Simulation summary

DFT (PBEsol) run on (010)-oriented Au3BaCs surface [Cmcm, orthorhombic] finished: surface energy = 0.06 J/m2
HSE06 hybrid DFT run on SrBaC3 [Cm, monoclinic] finished: calculated band gap = 0.99 eV
r2SCAN+rVV10 run on InMg4LiO6 [Cmmm, orthorhombic] finished: density = 4.51 g/cm³, energy above competing phases = 33 meV/atom, cohesive energy = 5.04 eV/atom
r2SCAN meta-GGA run on Ni4Nb3P4S4 [R3m, rhombohedral] finished: bulk modulus = 51 GPa
r2SCAN meta-GGA run on Y3O3TeI [P4/nmm, tetragonal] finished: net moment = 0.00 μB/atom
r2SCAN meta-GGA run on Ga2Ta4C3 [P-3m1, trigonal] finished: energy of formation = -0.56 eV/atom
r2SCAN+rVV10 run on MgC2 [P42/mnm] finished: density = 2.12 g/cm³, energy above competing phases = 313 meV/atom, cohesive energy = 5.43 eV/atom; vs expt.: density 2.1 g/cm³ (tetragonal)
r2SCAN meta-GGA run on Pt8Ca [I4/mmm, tetragonal], neutral platinum vacancy defect (v_Pt) finished: change of the net moment by a vacancy = 0.00 μB
HSE06+D3 run on InKSe2 [C2/c, monoclinic] finished: energy of formation = -1.06 eV/atom
r2SCAN meta-GGA run on Ba8NiTa16O24(PO3)(PO4)15 [R3] finished: volume = 13.8 Å³/atom
r2SCAN meta-GGA run on TcIn23Sc7MgS48 [R3, rhombohedral] finished: bulk modulus = 84 GPa
r2SCAN+rVV10 run on IrGd5Sb4 [I4/m, tetragonal] finished: density = 8.43 g/cm³, energy above competing phases = 151 meV/atom, cohesive energy = 5.11 eV/atom
r2SCAN+U, at the ground state's structure run on HfGd2Na2Si3O12 [Ibca, orthorhombic], site: Gd1 finished: estimated depth of Ce³⁺'s 5d level below the conduction band = 0.61 eV
DFT (PBEsol) run on Rh2NbHf2B3 [Cmcm, orthorhombic] finished: density = 11.51 g/cm³, energy above competing phases = 110 meV/atom, states at Fermi level = 0.59 per eV per atom
r2SCAN meta-GGA run on WNaO3 [R-3c, rhombohedral] finished: mean surface energy of the equilibrium shape = 1.25 J/m², share of the equilibrium shape on its main form of face = 45 %, flatness of the equilibrium shape = 1, elongation of the equilibrium shape = 1, sphericity of the equilibrium shape = 0.93, formation energy of a 5 nm particle = -2.175 eV per atom
HSE06 hybrid DFT run on LiNa2Sb [F-43m, cubic] finished: calculated band gap = 1.27 eV
r2SCAN+U run on Ca2Co3O8 [P-1] finished: volume = 11.1 Å³/atom
r2SCAN meta-GGA run on beta-CaB4O7 finished: volume = 8.1 Å³/atom
r2SCAN meta-GGA run on LuTa2C3 [C2/m] finished: volume = 11.9 Å³/atom
r2SCAN+rVV10 run on Zn2Sr3As2S2 [C2/c, monoclinic] finished: shear modulus = 31 GPa, Young's modulus = 78 GPa
rev-vdW-DF2 run on cubic GeTe finished: energy of formation = -0.09 eV/atom; vs expt.: GeTe (R3m): formation enthalpy -7.8 kcal/mol, or -0.169 eV/atom (298 K)
r2SCAN+rVV10 run on (101)-oriented Bi4Ag5Se4S5 surface [I4/mmm, tetragonal] finished: surface energy = 0.51 J/m2
r2SCAN with the RPA's correction run on Cu3Au-type Pt3Ti, neutral platinum vacancy defect (v_Pt) finished: energy of a vacancy of Pt with the RPA's correction = 2.20 eV
r2SCAN meta-GGA run on LaMg2Ru [Cmcm], (021) surface finished: work function = 2.85 eV